Simulation summary

C on Si's site next to interstitial Cu in alpha-quartz SiO2 (P3221) (charge +1, C2 symmetry, local vibrational mode: the highest of 4) was studied in RPBE at r2SCAN's lattice (remark: its lab check passed, but had no case like this; the structure may be metastable in r2SCAN; may lie within the host's longitudinal optical band), where its harmonic wavenumber equals 1197 cm-1.
an isolated slab with 6 metal-atom layers built from bulk P21/c ZrO₂ in the (1̄11) orientation (with 2 H2O taken up on each face per 44 Å² cell) was studied in one-shot HSE06 on r2SCAN+rVV10 orbitals and geometries (remark: this method missed its lab check; sensitive to the arrangement of H; the k-mesh can miss a band edge), where its ionisation energy (from the bulk band edge, mean of both faces) equals 7.35 eV.
Within scalar-relativistic r2SCAN, an isolated neutral Si–Ta atom pair (lowest electronic state found, spin-unrestricted) is found to have a net number of unpaired spins (0.6 Å apart) of 1, a net number of unpaired spins (0.7 Å apart) of 1, a net number of unpaired spins (0.8 Å apart) of 1, a net number of unpaired spins (0.9 Å apart) of 1, a net number of unpaired spins (1 Å apart) of 3 and a net number of unpaired spins (1.1 Å apart) of 3.
An O atom (bonded to 1 In, 1 Ga and 2 Zn; 2.87 Å from the defect) at an O vacancy holding two H (charge +2; as one H on metal and a hydroxyl; the missing O was bonded to 3 Ga; nearest metals Ga at 1.6 Å, Ga at 2.1 Å, Ga at 2.7 Å, Ga at 2.9 Å and In at 3.4 Å) in amorphous InGaZnO₄ generated with a cooling rate of 3 K/ps was studied in r2SCAN (remark: such values missed their lab check; a learned potential made the glass; includes a lasting rearrangement of the glass), where its quadrupole coupling C_Q of ¹⁷O equals -2.99 MHz and its field-gradient asymmetry η equals 0.46.
N on O's site in amorphous In-Ga oxide (In:Ga = 3:1) (charge 0, with N bonded to Ga at 1.89 Å, Ga at 1.91 Å, In at 2.19 Å) was studied in r2SCAN (remark: a learned potential made the glass), where its Bader charge of that N equals -1.20 e.
Within r2SCAN ΔSCF on r2SCAN+rVV10 geometries, a Si atom (in C3H9Si; bonded to 3 C, and to 3 Mo of the surface) of the adsorbed product of the step SiMe3(NMe2) → SiMe3* + NMe2* on bare Mo(110) (coverage 0.89 per nm²) (remark: not checked against measurements; the product may have lower forms) is found to have a core-level Si 2p3/2 binding-energy shift (relative to Si bonded to N and 3 C in gaseous SiMe3(NMe2), after adding the adsorbate-free surface's work function) of -1.37 eV, an initial-state part of the Si 2p3/2 shift (relative to Si bonded to N and 3 C in gaseous SiMe3(NMe2), after adding the adsorbate-free surface's work function) of 1.39 eV and a final-state (screening) part of the Si 2p3/2 shift (relative to Si bonded to N and 3 C in gaseous SiMe3(NMe2), after adding the adsorbate-free surface's work function) of -2.76 eV.
Gallium substituting for indium in bixbyite In₂O₃ (Ia3̄) (charge 0, on the In site with 6 O at 2.18 Å, atom: In with 6 O at 2.18 to 2.20 Å, 5.1 Å from the defect) was studied in r2SCAN ΔSCF (remark: such values missed their lab check, which had only other elements), where its core-level In 3d binding-energy shift (relative to the same site in the perfect crystal) equals 0.03 eV, its core-level In 3d binding-energy shift (relative to the mean over In's sites in the perfect crystal) equals -0.01 eV, its initial-state part of the In 3d shift (relative to the same site in the perfect crystal) equals 0.03 eV and its final-state (screening) part of the In 3d shift (relative to the same site in the perfect crystal) equals 0.00 eV.
Within scalar-relativistic ωB97M-V, an isolated pair of neutral P and Hg atoms (lowest electronic state found, classical scattering by the repulsive part of the potential, by centre-of-mass energy) (remark: not checked against measurements) is found to have a momentum-transfer cross section (at 100 eV) of 4.16 Å², a momentum-transfer cross section (at 300 eV) of 2.61 Å², a momentum-transfer cross section (at 1000 eV) of 1.40 Å² and a momentum-transfer cross section (at 3000 eV) of 0.707 Å².
Within DD-PBE0, one F atom replacing one O atom in amorphous In-Ga-Zn oxide (In:Ga:Zn atomic ratio 1:1:2) (at an O site originally bonded to Ga at 1.84 Å, Ga at 1.88 Å, Zn at 1.97 Å, Fermi level at the conduction band minimum, against ½F2 and ½O2) (remark: a learned potential made the glass; not checked against measurements; one site in one model; includes a lasting rearrangement of the glass) is found to have a formation energy (charge +1) of -0.25 eV.
Within HSE06, the hydrogen interstitial next to the hydrogen interstitial in hafnon (HfSiO₄) (in its lowest form at each charge) (remark: not checked against measurements) is found to have a change in formation energy at a hydrostatic volume change of -1.5% (charge -2, Fermi level at the valence band top) of 95 meV, a change in formation energy at a hydrostatic volume change of +1.5% (charge -2, Fermi level at the valence band top) of -110 meV, a change in formation energy at -2% biaxial strain in the (001) plane (charge -2, Fermi level at the valence band top) of -94 meV, a change in formation energy at +2% biaxial strain in the (001) plane (charge -2, Fermi level at the valence band top) of 39 meV, a change in formation energy at -1% strain under uniaxial stress along [100] in the most favourable orientation (charge -2, Fermi level at the valence band top) of -23 meV and a change in formation energy at +1% strain under uniaxial stress along [100] in the most favourable orientation (charge -2, Fermi level at the valence band top) of 12 meV.
ZrO₂:Ti (Pca2₁, Ti on 6.25% of cation sites) ((111) film at 0% biaxial strain, one quasi-random Zr30Ti2O64 cell, uniform polarization reversal through the tetragonal structure) was studied in LDA (remark: the same calculation in r2SCAN+rVV10 missed its lab check; real films switch at far lower fields), where its intrinsic coercive field from the path's steepest slope (forward) equals 10.4 MV/cm and its intrinsic coercive field from the path's steepest slope (backward) equals 10.0 MV/cm.
Within scalar-relativistic r2SCAN, an isolated neutral Cu–Bi atom pair (lowest electronic state found, the interaction energy over the bare nuclei's repulsion) (remark: not checked against measurements) is found to have a screening function (0.35 Å apart) of 0.0851, a screening function (0.4 Å apart) of 0.0669, a screening function (0.45 Å apart) of 0.0533, a screening function (0.5 Å apart) of 0.0425, a screening function (0.6 Å apart) of 0.0269 and a screening function (0.7 Å apart) of 0.0176.
Tantalum substituting for silicon in zinc blende Si₀.₅Ge₀.₅ (an ordered alloy, charge +1, atom: Ge with 4 Si at 2.39 to 2.45 Å and 1 Ta at 3.00 Å, 3.0 Å from the defect) was studied in r2SCAN (remark: leaves out electrons in basins with no nucleus), where its Bader charge of Ge (ground state) equals -0.40 e and its change in the Bader charge of Ge (from the perfect crystal) equals -0.05 e.
Within HSE06, HfO₂, tetragonal, S.G. P42/nmc, cation sites 6.25% Al and 6.25% P (stress-free, one quasi-random Hf28Al2P2O64 cell) (remark: not checked against measurements; the tetragonal cell is distorted, and is tetragonal only on average) is found to have a mean optical permittivity of 4.24.
Within HSE06, a regular Si-O bond near the interface of SiO2 on the polar faces of 4H-SiC (0.1 Å into the amorphous SiO2 from interface 1, the Si face, (0001), of 4H-SiC against SiO2, total charge 0, reaction: Si-O + H2 → Si-H + H-O) (remark: one path at one site in one model; the reactants have a lower arrangement; not checked against measurements) is found to have an energy of the initial state relative to the neutral site alone and H2 in the gas of 1.28 eV.
the gas-phase dissociation GeH2Me2⁺ → GeH2Me⁺ + CH3 was studied in ωB97M-V//ωB97X-D3(BJ) (remark: not checked against measurements), where its dissociation energy at 0 K equals 0.99 eV.
Within transition-state theory on rev-vdW-DF2//r2SCAN+rVV10, the reaction Mo(CO)6 → Mo(CO)5* + CO* at a full inhibitor layer of pyrrole (bound by pyrrole → C4H4N* + ½ H2; 4.7 per nm²) on bare W(110) (1.48 nm² cell, gas at 10 Pa) (remark: not checked against measurements; an unconfirmed saddle; the inhibitors move aside, over an unknown barrier; with estimated vibrations) is found to have a Arrhenius activation energy of the reaction from the adsorbed state (250 °C) of 1.66 eV, a log10 of the rate constant of the reaction from the adsorbed state in s⁻¹ (250 °C) of -6.0, a log10 of the reverse rate constant in s⁻¹ (250 °C) of -3.5 and a log10 of the reaction probability per collision (250 °C) of -18.2.
the decomposition of SiH₂* into SiH* and H* over the Mo/Si-terminated (110) facet of MoSi₂ in its tetragonal phase was studied in optB88-vdW//rev-vdW-DF2 (remark: not checked against measurements), where its reaction energy (each species adsorbed separately) equals 0.07 eV.
Within TASK on r2SCAN geometries, crystalline GaAs (F-43m) containing 6.25 Mg_Ga impurities per hundred Ga sites (1.4×10²¹ cm⁻³) (periodic array of neutral dopants, at the undoped r2SCAN lattice, no spin-orbit coupling) (remark: the same calculation in HSE06 missed its lab check) is found to have a calculated change in the band gap (undoped host with as many holes in jellium) of 0.013 eV, a rise of the absorption edge (undoped host with as many holes in jellium) of 0.648 eV, an optical effective mass (undoped host with as many holes in jellium) of 0.429 m_e and a unscreened plasma energy (undoped host with as many holes in jellium) of 2.10 eV.
the gas-phase dissociative ionization e⁻ + SbMe2(iPr) → SbMe2 + iPr⁺ + 2 e⁻ was studied in CCSD(T)//ωB97X-D3(BJ) (remark: not checked against measurements), where its thermochemical threshold energy at 0 K equals 9.69 eV.
Within r2SCAN+rVV10//rev-vdW-DF2, the reaction RuCp2(g) + 9 O2(g) → Ru(s) + 8 CO2(g) + 2 CO(g) + 5 H2(g) (remark: this method missed its lab check, putting depositions too far uphill) is found to have an electronic reaction energy of -33.34 eV, a reaction free energy with each gas at 1 bar (200 °C) of -37.00 eV, a reaction free energy with each gas at 1 bar (300 °C) of -37.61 eV and a reaction free energy with each gas at 1 bar (400 °C) of -38.25 eV.
the gas-phase dissociative electron attachment e⁻ + AsH2(tBu) → AsH(tBu) + H⁻ was studied in PBE0-D3(BJ)//ωB97X-D3(BJ) (remark: not checked against measurements), where its thermochemical threshold energy at 0 K equals 2.43 eV.
Within r2SCAN, Ti on Ta's site in amorphous Ta50Si20N30 (mean over sites) (remark: a learned potential made the glass) is found to have a Bader charge of Ti of 1.41 e, a Bader volume of Ti of 10.2 Å³, a magnetic moment of Ti of 0.0 μB and a distance from Ti to its nearest atom of 2.06 Å.
Within r2SCAN+rVV10, the reaction Al(CH3)3(g) → Al(CH3)2* + CH3* (dissociative adsorption; Al(CH3)2 goes to the Ga rest atom and CH3 to the Ga adatom) at an adatom and the nearest rest atom (bare Ga and bare Ga) on clean GaN(0001)-(2×2) surface with Ga adatoms (1.05 nm² cell) is found to have a zero-point correction to the reaction energy (from the separated reactants to the product) of 0.01 eV.
Within r2SCAN+rVV10, EtOH adsorbed on bare β-Si3N4(0001) (coverage 0.67 per nm², intact) (remark: the surface is metastable, as it has a lower form; at best metastable, as a reacted form is lower in r2SCAN+rVV10) is found to have a shortest bond from adsorbate H to surface Si of 1.94 Å and a largest change in C-H bond length on adsorption of 0.038 Å.
dicobalt hexacarbonyl tert-butylacetylene adsorbed on bare bixbyite Y2O3(111) (coverage 0.52 per nm², intact) was studied in r2SCAN+rVV10, where its net Bader charge on the adsorbate equals -0.40 e and its vacuum level shift on adsorption equals 0.31 eV.
Within ωB97M-V/C-PCM//B3LYP-D4, the aqueous cleavage of the Ge-Si bond of Ge(SiH3)(OH)2-SiH3 (a cluster model of SiGe) by OH⁻ (3 further explicit waters, etchant at 1 mol/L, associative path) (remark: this method missed its lab check) is found to have a Gibbs energy of the reactant complex relative to the separated reactants (25 °C) of 7.7 kJ/mol, a Gibbs energy of the first transition state relative to the separated reactants (Ge-O forms and H transfer, 25 °C) of 28.3 kJ/mol, a Gibbs energy of the first intermediate relative to the separated reactants (adduct, 25 °C) of 20.5 kJ/mol, a Gibbs energy of the second transition state relative to the separated reactants (Ge-Si breaks, 25 °C) of 55.1 kJ/mol, a Gibbs energy of the second intermediate relative to the separated reactants (with the bond broken and a new group on the center, 25 °C) of 55.7 kJ/mol and a Gibbs energy of the third transition state relative to the separated reactants (H transfer, 25 °C) of 67.3 kJ/mol.
Al(CH3CH(CH2)CH3)2(CH2CHCH2) adsorbed on Al/Ni-terminated NiAl(110) was studied in rev-vdW-DF2 (remark: this method missed its lab check; some starts fell apart, so it may be short-lived), where its adsorption energy (negative if bound) equals -1.59 eV and its formation energy (against Al(s), CH4(g) and H2(g)) equals 6.89 eV.
Within DD-PBE0 on r2SCAN+rVV10 geometries, a (101) superlattice of rutile TiO2 and ZrO2 (2 and 1 cation planes in turn, stress-free, space group P21/c) (remark: not checked against measurements; the rutile cell can't hold a distortion that may lower it) is found to have a calculated band gap of 3.59 eV.
gaseous Se(OMe)⁺ (triplet, cation of: methoxoselenium) was studied in ωB97M-V//ωB97X-D3(BJ) (remark: the singlet is spin-contaminated, so the true gap is probably about twice this), where its electronic energy of the singlet relative to the triplet equals 0.26 eV.
Within r2SCAN+rVV10, an MFM capacitor at V = 0 (film: Pca21 HfO₂ (111), both electrodes: Ru (0001)) (6 cation planes thick, hcp Ru strained to fit the film, abrupt single-domain model, polarization counted from cubic fluorite) (remark: the same calculation in HSE06 missed its lab check) is found to have an electron barrier (interface that the polarization points away from) of 2.12 eV, an electron barrier (interface that the polarization points toward) of 2.32 eV, a hole barrier (interface that the polarization points away from) of 2.83 eV and a hole barrier (interface that the polarization points toward) of 2.62 eV.
Within rev-vdW-DF2//r2SCAN+rVV10, the removal of one surface atom as AlF3(g) on AlN(10-10), with one F on each top Al and one H on each top N, after adsorbing 6.5 HF per nm² (0.93 nm² cell) (remark: not checked against measurements; a rebuilt layer, which a real surface needn't reach; an upper bound) is found to have a removal energy (at the easiest site found, with any ligands taken from the surface) of 2.90 eV.